Computed values

Calculations on ScI3 adsorbed on Al/Sc-terminated Al3Sc(111) precovered with 5.2 C2H5 per nm² (1.16 nm² cell) with r2SCAN+rVV10//rev-vdW-DF2 (remark: the same calculation in rev-vdW-DF2 missed its lab check on clean surfaces; it binds differently on the clean surface) yield a change in adsorption energy from the clean surface (positive if weaker) of 2.24 eV. With BEEF-vdW on rev-vdW-DF2 geometries, we obtain for an ordered monolayer of the thiol C6H5F9S (R-SH → RS* + H*, R = 1H,1H,2H,2H-perfluorohexyl, H* on a surface anion) on bare rutile TiO2(110) (2.61 molecules per nm², 1 per cell) (remark: this kind of calculation missed its lab check; sensitive to the slab's thickness; such changes were mostly too negative) a change in work function on coating (the step in the vacuum level, with no band bending) of 0.24 eV. Calculations on the recoil ejection of Si from the surface of bare NiSi(010), in the setting Pnma, whose b is the shortest axis (kick 25° from the outward normal at a random open azimuth to the Si atom, which has 4 Si-Ni and 1 Si-Si bonds to the surface and lies 0.01 Å below the highest atom, 1.13 nm² cell at 0 K) with r2SCAN+rVV10 on r2SCAN geometries (remark: not checked against measurements) yield a frozen-atom removal energy (to take neutral Si far away with every atom frozen) of 6.41 eV. Calculations on the Mn_Ga-O_N complex in wurtzite gallium nitride (charge 0, spin 5/2, about Cs symmetry, nucleus: Ga with 4 N at 1.91 to 1.96 Å, 3.16 Å from the atom with the most spin, mean of 2 alike) with PBEsol on HSE06 geometries yield a quadrupole coupling eQVzz/h of ⁶⁹Ga of -8.32 MHz and a net spin on the atom (in its Voronoi cell) of 0.013 electrons. Calculations on an O atom (bonded to 4 Zn; 2.52 Å from the defect) at interstitial H (charge -1; as a hydroxyl; nearest metals Zn at 2.2 Å, Zn at 2.4 Å, Zn at 2.5 Å, Zn at 2.5 Å and Zn at 2.6 Å) in amorphous In-Zn oxide (In:Zn = 1:3) with HSE06 on r2SCAN geometries (remark: such values missed their lab check; a learned potential made the glass; it may ionize in a larger cell; metals trap two of the electrons, and in HSE06 such forms are almost never as stable as charge +1) yield a quadrupole coupling C_Q of ¹⁷O of 3.24 MHz. Calculations on a Ru_i center in diamond cubic silicon (neutral, 2 unpaired electrons, 1e20 defects/cm³) with PBEsol (partly with r2SCAN force constants) + T-matrix and Boltzmann transport (remark: the same calculation in r2SCAN missed its lab check; leaves out scattering by the defect's spin or reorientation; from a small supercell, whose images affect the defect strongly) yield a lattice thermal conductivity at 200 K of 79.6 W/(m K), a lattice thermal conductivity at 400 K of 44.5 W/(m K) and a lattice thermal conductivity at 600 K of 31.7 W/(m K). With r2SCAN, we obtain for an O atom (bonded to 2 In, 1 Ga and 1 Zn at 1.82 to 2.47 Å) in a-InGaZnO (In:Ga:Zn = 2:3:1) (defect-free, quenched sample 6) (remark: such values missed their lab check; a learned potential made the glass; the sign means little, as η is near 1) a quadrupole coupling C_Q of ¹⁷O of 2.88 MHz and a field-gradient asymmetry η of 0.98. With DD-PBE0 on r2SCAN geometries, we obtain for an isolated Co atom dissolved in bond-switching-generated amorphous SiO2 of standard density (mean over cells' lowest sites) (remark: not checked against measurements; the glass is a bond-switching model; charge or spin leaves the guest in some cells; inside a band) a transition level above valence band (+3/+2) of -0.24 eV. Calculations on TiO2 (anatase, 16 f.u.) with Ti partially replaced by 1 Sc and 1 Sb (lowest arrangement found, stress-free, space group Pm) with HSE06 on r2SCAN+rVV10 geometries (remark: not checked against measurements) yield a theoretical band gap of 3.81 eV. Calculations on the Ge_In-Zn_In complex in bixbyite indium(III) oxide (Ia-3, No. 206) (charge +1, spin 1/2, on the In site with 6 O at a mean 2.18 Å and the In site with 6 O at a mean 2.19 Å, about C1 symmetry, nucleus: In with 6 O at 2.16 to 2.26 Å, 2.26 Å from the atom with the most spin) with HSE06 (remark: a lower, rearranged state exists; the isotropic part lacks core polarization) yield an isotropic ¹¹⁵In hyperfine coupling a of -80.3 MHz and an axial ¹¹⁵In hyperfine coupling b (A∥ = a + 2b) of -1.31 MHz. Calculations on the reaction SiBr2* → SiBr* + Br* on Si-terminated NbSi2(10-12) precovered with 15.6 Si per nm² (1.53 nm² cell) with rev-vdW-DF2 (remark: this method missed its lab check on clean surfaces' barriers; the surface itself rearranges; the layer rearranges into a lower form than its reference; an adsorbed state may be short-lived; the layer has a lower arrangement that the search missed; the layer is metastable) yield a reverse activation barrier from the separately adsorbed products of 0.62 eV. With optB88-vdW//rev-vdW-DF2, we obtain for SiHCl3* → SiCl3* + H* on Ru/Si-terminated CsCl-type RuSi(110) with 14.4 Si/nm² preadsorbed (0.97 nm² cell) (remark: the same calculation in rev-vdW-DF2 missed its lab check on clean surfaces' barriers) an activation barrier from the adsorbed reactant of 0.79 eV and an energy of the transition state relative to the gas-phase reactant of 0.27 eV. Calculations on a Ti atom (bonded to 1 N at 2.08 Å, 1 O at 2.47 Å and 4 Al at 2.73 to 3.03 Å; bonded to the added N; in the electrode's outer plane) at N on C's site (2.1 Å into the electrode from the electrode's outer plane) in a stack of Ti3AlC(001)/m-HfO2(001)/Ti3AlC(001) stack with r2SCAN ΔSCF (remark: atoms' shifts narrowly missed their lab check; one small model of the interface; the stack's own moments are left out) yield a core-level Ti 2p binding-energy shift (relative to the same atom without the defect) of -0.12 eV. Calculations on B_Si near the HfO2/Si(001) interface (8.6 Å into the Si from interface 1, the upper (001) face of Si against HfO2) with r2SCAN (remark: one site in one model; shallow levels aren't counted) yield a stable charge across the gap of Si of -1 e. Calculations on a Ca_Zr center in monoclinic zirconium dioxide (P21/c, No. 14) (charge -1, spin 1/2, about C1 symmetry, nucleus: O with 2 Zr at 2.12 to 2.22 Å and 1 Ca at 2.28 Å, with the most spin) with DD-PBE0 on HSE06 geometries (remark: this charge is never the stable one) yield an isotropic ¹⁷O hyperfine coupling a of -37.2 MHz, an axial ¹⁷O hyperfine coupling b (A∥ = a + 2b) of -122 MHz, a quadrupole coupling eQVzz/h of ¹⁷O of -14.9 MHz and a net spin on the atom (in its Voronoi cell) of 0.835 electrons. Calculations on P on Si's site next to interstitial H in 3C-SiC (F-43m) (3C polytype, charge +1, spin 1/2, about C3v symmetry, nucleus: C with 1 H at 1.09 Å and 3 Si at 1.86 Å, 2.82 Å from the atom with the most spin) with r2SCAN on HSE06 geometries (remark: this charge is never the stable one) yield a net spin on the atom (in its Voronoi cell) of 0.045 electrons. With DD-r2SCAN, we obtain for interstitial N in HfZrO4 (Pc) (net spin 1 μB at charge +4 and 0 μB at charge +3, in a metastable form at charge +4) (remark: one charge is never the lowest (negative U); such values missed their lab check) an effective phonon energy (charge +4, along the +4/+3 configuration coordinate) of 26 meV, a relaxation energy (charge +3, from the geometry of charge +4) of 1.33 eV, a Huang Rhys factor (charge +3, from the geometry of charge +4) of 40, an effective phonon energy (charge +3, along the +4/+3 configuration coordinate) of 29 meV and an emission width at 0 K (electron capture at charge +4) of 0.54 eV. Calculations on Ga_Si defect near the interface between amorphous SiO2 and the amorphous InGaZnO4 beneath it (0.3 Å into the amorphous SiO2 from interface 2, at a site bonded to 4 O) with HSE06 (remark: one site in one model; involves a charge at which the stack's own anions bond to each other; this method missed its lab check; includes rebonding) yield a mass-weighted displacement ΔQ between the charge states (+1/0) of 7.7 amu^½ Å. Calculations on polar o-ZrO2 co-doped on the cation sublattice with Ba (3.12%) and Nb (6.25%) (stress-free, one quasi-random Zr29Nb2BaO64 cell, uniform polarization reversal through the tetragonal structure) with r2SCAN+rVV10 (remark: not checked against measurements) yield a switching barrier of 37.8 meV per formula unit, an energy of the reversed state relative to the start, with the dopants left in place of -6.6 meV per formula unit and a spontaneous polarization (half the charge switched along c) of 53.6 μC/cm². With r2SCAN+rVV10, we obtain for zinc blende AlN with In on 4.17% of the cation sites and Lu on 4.17% of the cation sites (stress-free, one quasi-random Al44In2Lu2N48 cell) (remark: the same calculation in HSE06 missed its lab check) a theoretical band gap (counting any defect levels) of 3.62 eV. With PBEsol ΔSCF on r2SCAN+rVV10 geometries, we obtain for a surface Hf atom (bonded to 6 O, and to N of the adsorbate; 1.9 Å below the adsorbate-free surface's top heavy atom) beside reacted Hf(NEtMe)4 (turned into C12H33HfN4 (with H from the slab, on Hf and O)) on hydroxylated monoclinic HfO2(-111), with 2.3 terminal OH, 2.3 bridging OH and 2.3 H2O per nm² (coverage 0.76 per nm²) (remark: its lab check passed, but had no case like this; its calibration, in a metal, may not carry over; other products may be lower; less sure for a transition metal in a compound) a core-level Hf 4f7/2 binding energy (from the vacuum level of the adsorbate-free surface, calibrated to one measured line) of 20.55 eV. Calculations on P at the Σ11 (332)[1-10] symmetric tilt grain boundary in fcc Cu (substituting for Cu 2.4 Å from the boundary plane, one solute atom per 1.20 nm²) with r2SCAN (remark: this method missed its lab check) yield a segregation energy from a substitutional site in bulk Cu (negative if bound) of -0.36 eV. With RPBE on rescaled PBEsol geometries, we obtain for atomic Br_ads on the (0001) face of Ru (ruthenium) (P63/mmc, No. 194) (unreconstructed, with the A step (close-packed, with a square microfacet), on the vicinal (01-19) surface with terraces 10.5 Å wide on average, between A and B steps in turn, one Br per 8.1 Å of step, with Br in the terrace's middle, in an hcp hollow, bonded to 3 Ru of the terrace) (remark: not checked against measurements) an energy relative to its best terrace site of 0.08 eV. Calculations on an O vacancy with added 2 H (charge 0; 1.0 Å into the amorphous SiO2 from the interface at the Si face (0001) of 4H-SiC; nearest its centre are H at 0.9 Å, H at 1.0 Å and Si at 1.7 Å) in a stack of SiO2 on the polar faces of 4H-SiC with PBEsol on HSE06 geometries (remark: atoms' shifts narrowly missed their lab check; one small model of the interface) yield an initial-state Si 2p binding-energy shift caused by the defect (one atom 1.7 Å from the defect's centre) of -0.65 eV, an initial-state Si 2p binding-energy shift caused by the defect (one atom 1.8 Å from the defect's centre) of -0.61 eV, an initial-state O 1s binding-energy shift caused by the defect (one atom 2.3 Å from the defect's centre) of -0.03 eV, an initial-state O 1s binding-energy shift caused by the defect (one atom 2.5 Å from the defect's centre) of 0.05 eV, an initial-state C 1s binding-energy shift caused by the defect (one atom 2.7 Å from the defect's centre) of 0.27 eV and an initial-state C 1s binding-energy shift caused by the defect (one atom 2.8 Å from the defect's centre) of 0.15 eV.